DFT results

When the Fe$_\text{Mg}$ defect in MgCu$_2$SiTe$_4$ [I$\bar{4}$2m, #121] (in the growth that favours it most) is calculated with r²SCAN+rVV10 with HSE06 band edges (remark: further charges may be stable), the formation energy in the +1 charge state with the Fermi level at the valence band maximum is 0.84 eV, the formation energy in the 0 charge state with the Fermi level at the valence band maximum is 0.90 eV, the formation energy in the -1 charge state with the Fermi level at the valence band maximum is 2.17 eV and the formation energy in the -2 charge state with the Fermi level at the valence band maximum is 4.17 eV.